Crystal	Symmetry	Theory	E$_{latt}$ [kJ mol⁻¹]
BF3	P212121	r2SCAN+D4	33.1